Simulation summary

C (space group #227), Hf_{C} center, charge +1, spin 1/2, about Cs symmetry, nucleus: C with 3 C at 1.46 to 1.53 Å and 1 Hf at 1.89 Å, with the most spin, mean of 2 alike
functional: HSE06
isotropic ¹³C hyperfine coupling a: 38.0 MHz
axial ¹³C hyperfine coupling b (A∥ = a + 2b): 33.7 MHz
net spin on the atom (in its Voronoi cell): 0.263 electrons
net s spin on the atom (in its PAW sphere): 0.011 electrons
net p spin on the atom (in its PAW sphere): 0.179 electrons

3C-SiC (space group F-43m), Ag on Si's site, 3C polytype, charge -1, spin 1, about C3v symmetry, nucleus: C with 4 Si at 1.87 to 1.89 Å, 2.91 Å from the atom with the most spin, mean of 3 alike
functional: r2SCAN on HSE06 geometries
remark: in a test radical the isotropic part was over 25% off the all-electron value
isotropic ¹³C hyperfine coupling a: 4.09 MHz
axial ¹³C hyperfine coupling b (A∥ = a + 2b): 1.36 MHz

monoclinic ZrO2 (space group #14), Ga_{Zr}–C_{O} center, charge +2, spin 1/2, on the O site with 3 Zr at a mean 2.09 Å, about C1 symmetry, nucleus: C with 2 O at 1.34 Å, 1 Ga at 1.90 Å and 1 Zr at 2.68 Å, part of the defect and with the most spin
functional: r2SCAN on HSE06 geometries
remark: in a test radical the isotropic part was over 25% off the all-electron value
isotropic ¹³C hyperfine coupling a: 93.1 MHz
axial ¹³C hyperfine coupling b (A∥ = a + 2b): 47.5 MHz

alpha-Al2O3, Si_{Al}–C_{O} center, charge +2, spin 1/2, about C1 symmetry, nucleus: C with 1 O at 1.53 Å, 1 Si at 1.87 Å and 2 Al at 2.07 to 2.09 Å, part of the defect and with the most spin
functional: DD-PBE0 on HSE06 geometries
isotropic ¹³C hyperfine coupling a: 76.8 MHz
axial ¹³C hyperfine coupling b (A∥ = a + 2b): 72.0 MHz
net spin on the atom (in its Voronoi cell): 0.700 electrons